First-principles data

Formula	Symmetry	System	Theory	Result
Ni9Fe2Cr	P4/mmm, no. 123	Mo_Fe defect, 1 in 8	DFT (PBEsol)	lattice constant a 3.498 Å; lattice constant c 10.51 Å; mean distance from the doped site to its 12 nearest neighbours 2.492 Å; change in volume per atom 0.774 %
strontium arsenide (Sr3As2)	Immm, no. 71	(010) surface plane, 11.9 Å film	r2SCAN+rVV10	theoretical smallest direct gap 0.367 eV
ilmenite-type zinc metastannate	-	As_Zn defect, 1 in 8	DFT (PBEsol)	substitution energy 2.78 eV
CoCu2Br4(101)	I-42m, no. 121	14.8 Å film	DFT (PBEsol)	ionization potential 5.39 eV